Calculated properties

compound & case & functional & remark & net Mo growth per cycle at 100 °C [atoms/nm²] & net Mo growth per cycle at 200 °C [atoms/nm²] \\
\hline
thermal ALD of Mo on Mo(111) from MoH2Cp2, then O2, then H2 & doses: 10 Pa for 2 s then 100 Pa for 10 s then 100 Pa for 10 s, with 5 s purges & a mean-field microkinetic model on rev-vdW-DF2 (worse than guessing on published processes) & this model missed its lab check; the precursor already loosens a ligand as it lands; the model has no sink for the precursor's carbon, so any that stays limits growth; saturation is unsure, as dense layers rebuild the surface; no growth of Mo, with solid MoO2 favoured; that may be false, as this functional puts deposition too far uphill & 0.00 & 0.00 \\